Simulation summary

PBEsol on r²SCAN geometries gives Na replacing Ti (Na_Ti) in AlTi2N (space group P63/mmc, no. 194) (remark: not checked against measurements) a defect formation energy of dissolved Na, chemical potentials fixed by bulk Na and bulk Ti of 3.60 eV.

r²SCAN+rVV10//rev-vdW-DF2 predicts that the reaction MoCl5* + H* → MoCl4* + HCl* on Mo(321) precovered with 10.8 H per nm² (lateral cell area: 1.11 nm²) (remark: the same calculation in rev-vdW-DF2 missed its lab check on clean surfaces' barriers; it may split as it lands; the barrier may be far too high, as the path may not begin at the reactant's lowest pose; the layer rearranges into a higher form than its reference, and a lower one may exist; the path's real top is probably higher; only an estimate, as no saddle converged) has an activation barrier with respect to the separately adsorbed reactants of 2.30 eV.

HSE06 predicts that the Al–F complex (Al_Zr–F_i) in monoclinic ZrO2 (space group P21/c, no. 14) (charge -1, spin 1/2, about C1 symmetry, nucleus: O with 3 Zr at 2.05 to 2.11 Å, 4.6 Å from the atom with the most spin) (remark: this charge is never the stable one) has a ¹⁷O HFC principal value A_ii (lowest in magnitude) of -1.29 MHz, a principal component of A(¹⁷O) with the second-largest magnitude of -1.48 MHz, a ¹⁷O A-tensor eigenvalue of largest magnitude of -10.2 MHz and a core spin-polarisation contribution to A_iso(¹⁷O) of 2.37 MHz.

r²SCAN+rVV10 on rev-vdW-DF2 geometries gives an ordered monolayer of the carboxylic acid C9H18O2 (R-COOH → RCOO* + ½ H2, R = octyl) on bare WC(0001), ending in W (coverage 4.55 molecules nm⁻², 1 per surface cell) (remark: this kind of calculation missed its lab check; such changes were mostly too negative; a carboxylate has bent over, and binds through its carbon too) an overlayer-induced change in work function ΔW of -0.74 eV.

HISS gives a regular Ge-Ge bond with added 2 H near the interface of nitrided GeO2 on Ge(001) (1.1 Å into the Ge from interface 2) (remark: one site in one model; not checked against measurements) a defect passivation energy with chemical potentials set by H2 molecules (Fermi energy at Ge midgap, negative if exothermic) of 0.60 eV.

r2SCAN predicts that (111) cleavage through a layer of substitutional Ni on Rh sites in Rh (space group Fm-3m, no. 225) (Ni areal density 4.0 nm⁻², i.e. 1 per 4 in-plane primitive cells, uncharged cell, interlayer spacing 2.19 Å at the cut) (remark: this method missed its lab check; r2SCAN probably overstates the clean faces' magnetism) has a relaxed ΔW_sep per Ni atom (bulk-to-surface E_seg, negative if embrittling) of -0.14 eV and a relative change in relaxed work of separation with respect to the pure crystal of -2.0 %.

HSE06 predicts that an O vacancy near the interface of amorphous Al2O3 on ZnO(11-20) (0.8 Å into the amorphous Al2O3 from interface 2, at a site bonded to 2 Al + 1 Zn) (remark: one site in one model; one charge is only metastable; includes a wider rearrangement of the stack; not converged with the cell's size; a lower structure may be missing; this method missed its lab check; includes rebonding) has a defect transition level above the valence band of ZnO for charge +1 → +2, without lattice relaxation after the transition of 0.59 eV, a lattice relaxation energy following the vertical +1 → +2 transition of 3.11 eV and an offset ΔQ of the potential energy minima in the configuration coordinate diagram, +2/+1 of 15.0 amu^½ Å.

r2SCAN gives the O primary knock-on atom (PKA) in SiO2 (α-quartz type, 2-fold Si coordination, 180 atoms per supercell, 0 K, a single 35.7 eV knock-on event about 3° off [10-10], at 28° to the vector to a bonded atom, aimed 0.8 Å wide of the Si atom 1.4 Å downrange) (remark: not checked against measurements) a trajectory maximum of E_pot − E_pot(perfect crystal) of 25.64 eV.

HSE06 on r²SCAN geometries gives an O atom (bonded to 3 In and 1 Zn; 2.90 Å from the defect) at interstitial H (charge +1; as a hydroxyl; nearest metals Zn at 2.5 Å, Zn at 2.5 Å, Zn at 2.5 Å, In at 2.7 Å and In at 2.8 Å) in amorphous ternary oxide containing indium and zinc in a mole ratio of 1 to 1 (remark: such values missed their lab check; a learned potential made the glass; includes a lasting rearrangement of the glass) a ¹⁷O C_Q of -3.21 MHz.

BEEF-vdW on rev-vdW-DF2 geometries gives an ordered monolayer of the sulfonic acid C10H5F17O3S (R-SO3H → RSO3* + ½ H2, R = 1H,1H,2H,2H-perfluorodecyl) on bare Ta(110) (remark: this kind of calculation missed its lab check) a packing density with the lowest energy per molecule among 2.61, 3.26 and 3.72 of 3.26 molecules/nm².

rev-vdW-DF2 predicts that SiF3 on the Si-terminated IrSi(011) surface (axes b < a < c) with a precoverage of 15.3 Si per nm² (lateral cell area: 1.57 nm²) (remark: the surface itself rearranges; the layer is metastable) has a q_ads (Bader) of -0.33 e, a work-function difference between the surface with and without the adsorbate of 0.31 eV and a highest-frequency harmonic mode of the adsorbate of 905 cm-1.

r2SCAN predicts that Lu-doped β-Ga2O3 (C2/m, 1.67% of Ga sites substituted, 6.3×10²⁰ cm⁻³) (periodic dopant array (neutral), site among 6 O, lattice not relaxed for doping (undoped r2SCAN)) (remark: not checked against measurements) has an average linear lattice expansion if the cell were free to relax of 0.214 %, a fractional change in lattice parameter a upon cell relaxation of 0.257 %, a b-axis strain for a fully relaxed cell of 0.254 %, a relaxed-cell strain normal to the ab plane of 0.130 %, a solute lattice expansion coefficient (linear strain per solute number density) of 3.37 Å^3 and a computed bandgap variation arising from impurity-induced lattice strain alone of -0.050 eV.

rev-vdW-DF2 gives the Si adatom on the stepped Ru(10-15) surface (1.0 Si/nm², most stable site) a maximum host-atom displacement of 0.10 Å and an elastic strain energy stored in the host lattice of 0.20 eV.

r2SCAN predicts that one impact of a neutral 50 eV Ar atom on amorphous Si3N4 bearing fluorine and NH in a rearranged geometry (incident 30° off normal, on a line 1.59 Å from H 1.0 Å below the top and 1.66 Å from N 1.8 Å below the top, slab at 0 K, at peak force on the projectile) (remark: not checked against measurements; one trajectory, not a mean; a learned potential made the glass) has a potential energy U, with U = 0 for the slab at rest and the projectile infinitely far away of 21.95 eV.

PBEsol on r²SCAN geometries predicts that one Be atom dissolved in the fluorosilicate dielectric (SiOF) with 7% F (in charge state +2, E_F = (E_VBM + E_CBM)/2, averaged over the most favourable site per cell) (remark: not checked against measurements; the glass is a bond-switching model) has a solution energy with bulk beryllium as the reference state of 1.36 eV and a solution energy (atomic Be reference) of -2.63 eV.

harmonic transition-state theory on rev-vdW-DF2 gives SiH3Cl* → SiH3* + Cl* on the Si-terminated TaSi2(10-12) surface with 7.9 CH3O/nm² preadsorbed (lateral cell area: 1.53 nm²) (remark: this method missed its lab check on clean surfaces' barriers; the layer has a lower arrangement that the search missed; the surface itself rearranges; the search may have missed a lower arrangement of the layer; may include a further rebuilding of the surface; any barrier to entering the layer is left out; no saddle, and the path may rise further) a log10 of the reactive sticking probability at 300 °C, assuming no blocking by the layer of -4.8.